Simulation summary

DFT (LDA) run on IrPdZnSn (space group I-4m2), (100) surface, 10.3 Å film finished: work function = 4.52 eV
DFT (r2SCAN) run on Hg7SeTe6 (space group Cm), neutral mercury antisite on the tellurium site (Hg(Te)) (site 4 of 6), 42-atom simulation cell, with respect to the elemental phases (remark: doubtful) finished: formation energy = 1.70 eV